DFT results

We ran HSEsol on a freestanding sheet of Bi₅SbTe₉ (-1% in-plane biaxial strain) and found that its ionization energy is 5.55 eV.
We ran DFT (PBE) on a freestanding sheet of GeSb₂Se₂Te₂ (remark: doubtful) and found that its ionization energy is 5.83 eV.
We ran PBEsol0 on a sheet of SnS2 (+1% uniaxial strain along a shortest lattice vector) and found that its ionization energy is 7.76 eV.
We ran hybrid DFT (HSE06) on a freestanding sheet of GeTe and found that its ionization energy is 4.41 eV.
We ran hybrid DFT (HSE06) on a freestanding sheet of PtS₄Sn (+3% uniaxial strain along the shortest lattice vector) and found that its ionization energy is 6.93 eV.
We ran LAK on a sheet of PbSnO2 (+4% biaxial strain in its plane) (remark: doubtful: the cell isn't fully relaxed) and found that its ionization energy is 5.70 eV.
When a freestanding sheet of Br₂CrGaS₂ is calculated with hybrid DFT (HSE06) (remark: doubtful), the ionization energy is 6.82 eV.
When a freestanding sheet of BiMnSbTe₄ is calculated with DFT (PBE), the ionization energy is 4.45 eV.
When a freestanding sheet of I₆PbSn (+1.2% in-plane biaxial strain) is calculated with HSE06+D3(BJ), the ionization energy is 6.78 eV.
We ran WC on a sheet of Ge2Sc2S5 and found that its ionization energy is 6.07 eV.
When a freestanding sheet of Te₂W is calculated with DFT (PBE), the ionization energy is 4.69 eV.
We ran DFT (PBEsol) on a freestanding sheet of S₆Sn₂Zr and found that its ionization energy is 6.66 eV.